First-principles data

We ran r²SCAN+SOC on Ni3Cu3Sb2 [P-4m2] and found that its density of electronic states g(E) within roughly 0.4 eV on either side of the Fermi level is 0.484 states/eV per atom.